First-principles data

Crystal & System & Theory & Remark & Result \\
\hline
Ag in place of one Ti atom 1.3 Å below the Al-terminated γ-TiAl(110) surface & indices of the four-atom cell & rev-vdW-DF2 & this method missed its lab check on pure metals & energy to replace one titanium atom with silver using the elemental solids as reservoirs 0.58 eV; impurity segregation energy, E(this site) − E(same site type 4.2 Å deep) -0.22 eV \\
N substituting for one Mo atom at a depth of 5.0 Å in Si-terminated tetragonal MoSi$_{2}$(112) & relaxed N position: off-site & rev-vdW-DF2 & this method missed its lab check on pure metals & substitution energy of N for Mo (N referenced to gas-phase NH$_{3}$ minus 3/2 H$_{2}$, Mo to solid Mo) 4.78 eV \\
one Ga-for-Si substitution 4.1 Å deep in NbSi$_{2}$(10-12) with Si termination & - & BEEF-vdW on rescaled rev-vdW-DF2 geometries & the same calculation in rev-vdW-DF2 missed its lab check on pure metals & substitution energy of Ga for Si (Ga referenced to gas-phase GaH$_{3}$ minus 3/2 H$_{2}$, Si to solid Si) -0.74 eV \\
substitutional Sn on the Si site 3.1 Å below the Ni-terminated δ-Ni$_{2}$Si(100) surface & b < a < c setting & r2SCAN+rVV10 on rescaled rev-vdW-DF2 geometries & the same calculation in rev-vdW-DF2 missed its lab check on pure metals; the clean slab may be magnetic & Sn-for-Si substitution energy vs. α-Sn(s) and Si(s) 1.93 eV \\